* (001)-oriented orthorhombic TiSe surface (Pnma), t_film = 12.5 Å: r2SCAN meta-GGA computed electronic band gap 0.00 eV
* (001)-oriented B1 YN surface, t_film = 9.7 Å: HSE06@PBE computed electronic band gap 1.41 eV; vs experimental value: bulk YN (Fm-3m): band gap 1.5 eV
* NbC (F-43m), (110) surface, 3.4 Å film: DFT (PBE) computed electronic band gap 0.00 eV; vs experimental value: bulk NbC (NaCl type, Fm-3m): band gap 0 eV (a metal, no gap)
* (101)-oriented tetragonal CoPtSi4 surface (P4/mmm), t_film = 12.8 Å: DFT-LDA computed electronic band gap 0.00 eV
* (100)-oriented orthorhombic GaB2As3 surface (Imm2), t_film = 3.6 Å: PBE0@PBE computed electronic band gap 2.92 eV
* CrGeTe2 (P-3m1): DFT-LDA computed electronic band gap 0.00 eV
* orthorhombic BN (Fmm2): non-SCC DFTB+LJ (tight binding) computed electronic band gap 3.72 eV; vs experimental value: BN (hexagonal, P63/mmc): band gap 6.4 eV (approximate)
* Rh2O3 (R-3c), (0001) surface, 9.2 Å film: HSE06@PBE computed electronic band gap 1.68 eV; vs experimental value: bulk Rh2O3 (I, R-3c): band gap 1.4 eV